Simulation summary

Within r2SCAN+SOC, USi₃ (uranium silicide) in Pm3̄m, no. 221 is found to have a DOS near EF (about ±0.4 eV) of 0.783 states/eV per atom.

the Ta-W-Mo compound TaW₈Mo₃ in C2/m, no. 12 was studied in r2SCAN+SOC, where its DOS near EF (about ±0.4 eV) equals 0.423 states/eV per atom.

Within r2SCAN+rVV10, Sc₃ZnO (scandium zinc oxide) in Pm3̄m, no. 221 is found to have a DOS near EF (about ±0.4 eV) of 0.432 states/eV per atom.

The neutral point defect V_Sc (next to 4 Hf, 4 Mg and 4 Sc) in Mg-Sc-Hf compound Mg₃Sc₄Hf in P4/mmm, no. 123 (calculated in a cell of 32 atoms) was studied in r2SCAN, where its DOS near EF (about ±0.4 eV) equals 1.011 states/eV per atom.

Within LDA, SrMg5 in P6/mmm is found to have a DOS near EF (about ±0.4 eV) of 0.607 states/eV per atom.

Within HSEsol, TaS₂ (tantalum sulfide) in R3̄m, no. 166 is found to have a DOS near EF (about ±0.4 eV) of 0.379 states/eV per atom.

Pb substituting for As in Cu3AsS4 in I-42m (1 in 4) was studied in r2SCAN+SOC, where its DOS near EF (about ±0.4 eV) equals 0.321 states/eV per atom.

NbV₃Mo₂Si₄ (niobium vanadium molybdenum silicide) in Amm2, no. 38 was studied in vdW-DF, where its DOS near EF (about ±0.4 eV) equals 0.781 states/eV per atom.

Within HISS, the neutral point defect V_Si (9-fold site) in Zr₄NiSi₄ (zirconium nickel silicide) in C2/m, no. 12 (calculated in a cell of 27 atoms) (remark: doubtful: the average over energy may be far from the value at the Fermi level itself, and can even change the other way) is found to have a DOS near EF (about ±0.4 eV) of 0.417 states/eV per atom.

The neutral point defect Se_Pd in Pd₂Se₃ (palladium selenide) in R3̄c, no. 167 (calculated in a cell of 30 atoms) was studied in r2SCAN, where its DOS near EF (about ±0.4 eV) equals 0.492 states/eV per atom.

Within r2SCAN+SOC, Ge₂SbS₃ in P2₁/m, no. 11 is found to have a DOS near EF (about ±0.4 eV) of 0.186 states/eV per atom.

Within LDA, IrCo4Al5 in Cmmm is found to have a DOS near EF (about ±0.4 eV) of 0.461 states/eV per atom.